Simulation summary

At the r2SCAN level, the Zr<sub>3</sub>Os<sub>3</sub>GeP<sub>2</sub> (11-21) surface in P-62m shows a surface energy of 1.88 J/m2. At the r²SCAN+rVV10 level, the pyrochlore Ca<sub>2</sub>Ru<sub>2</sub>O<sub>7</sub> (211) surface (remark: may be polar) shows a surface energy of 1.69 J/m2. At the r2SCAN level, the Ca<sub>3</sub>SnO (20-25) surface in R-3m (remark: may be polar) shows a surface energy of 1.02 J/m2. According to r2SCAN, the Cu<sub>5</sub>PdSe<sub>4</sub> (001) surface in P-4 has a surface energy of 0.42 J/m2. At the r2SCAN level, the Ba<sub>2</sub>Ir<sub>3</sub>O<sub>10</sub> (11-1) surface in C2/m shows a surface energy of 0.85 J/m2. At the r2SCAN level, the ordered Hf<sub>0.25</sub>Ti<sub>0.75</sub>O<sub>2</sub> (102) surface in P2<sub>1</sub> shows a surface energy of 0.87 J/m2. According to r2SCAN, the NbGaGe (010) surface in Cmcm has a surface energy of 1.16 J/m2. At the r²SCAN+rVV10 level, the Bi<sub>2</sub>MnS<sub>4</sub> (31-1) surface in C2/m shows a surface energy of 0.53 J/m2. At the r²SCAN+U level, the ZnNi<sub>4</sub>O<sub>5</sub> (31-2) surface in C2/m shows a surface energy of 1.07 J/m2. At the r2SCAN level, the ZrZn<sub>3</sub> (211) surface in Pm-3m shows a surface energy of 1.63 J/m2. According to r2SCAN, the (110) surface of Bi3TaO7 in C2221 has a surface energy of 0.49 J/m2. According to r²SCAN+rVV10, the (10-14) surface of NaBiTe2 in R-3m has a surface energy of 0.35 J/m2. According to r2SCAN, the (11-21) surface of HfTi2 in P6/mmm has a surface energy of 2.17 J/m2. According to r2SCAN, the Ge<sub>2</sub>SiP<sub>4</sub> (112) surface in I-42m has a surface energy of 0.86 J/m2. At the r2SCAN level, the (131) facet of AgAlCl<sub>4</sub> (silver tetrachloroaluminate) in Cmmm shows a surface energy of 0.11 J/m2. At the r²SCAN+rVV10 level, the ZrNb<sub>2</sub>Cl<sub>6</sub> (11-1) surface in P-1 shows a surface energy of 0.32 J/m2.